r2SCAN+rVV10 run on cesium beryllium chromium selenide CsBeCrSe₃ in Cmcm finished: rms displacement along one axis at 298 K (Cs) = 0.135 Å, rms displacement along one axis at 298 K (Be) = 0.107 Å, rms displacement along one axis at 298 K (Cr) = 0.087 Å, rms displacement along one axis at 298 K (Se) = 0.092 Å
r2SCAN+rVV10 run on NH4I in P4/nmm finished: rms displacement along one axis at 298 K (N) = 0.171 Å, rms displacement along one axis at 298 K (H) = 0.232 Å, rms displacement along one axis at 298 K (I) = 0.157 Å
r2SCAN+U run on silver copper manganese oxide Ag₂CuMnO₄ in P2/m finished: rms displacement along one axis at 298 K (Ag) = 0.098 Å, rms displacement along one axis at 298 K (Cu) = 0.080 Å, rms displacement along one axis at 298 K (Mn) = 0.067 Å, rms displacement along one axis at 298 K (O) = 0.083 Å
r2SCAN run on strontium iridium oxide Sr₁₁Ir₄O₂₄ in I4₁/a finished: rms displacement along one axis at 298 K (Sr) = 0.095 Å, rms displacement along one axis at 298 K (Ir) = 0.065 Å, rms displacement along one axis at 298 K (O) = 0.100 Å